{"compound": "a-SiO2 (4.1 OH/nm²)", "system": "(1-ethyl-1,4-cyclohexadiene)(ethylbenzene)ruthenium adsorbed on a full inhibitor layer of butylphosphonic acid (bound by BuPO3H2 + OH* → PC4H10O3* + H2O; 3.4 per nm²), less one molecule per cell,, 1.45 nm² supercell", "method": "transition-state theory on r²SCAN+rVV10", "remark": "not checked against measurements; one patch of a glass that a learned potential made; the slab has a lower form; with estimated vibrations", "Arrhenius activation energy of molecular desorption (250 °C) [eV]": 0.83, "log10 of the prefactor of molecular desorption in s⁻¹ (250 °C)": 19.1, "log10 of the rate constant of molecular desorption in s⁻¹ (150 °C)": 9.2, "log10 of the rate constant of molecular desorption in s⁻¹ (250 °C)": 11.1, "log10 of the rate constant of molecular desorption in s⁻¹ (350 °C)": 12.3}